At the PET-OMAD-S (machine-learned potential) level, GaIn3N3As (space group P3m1, #156) (remark: doubtful: the cell is unstable against strain in DFT) shows a bulk elastic modulus of 101 GPa.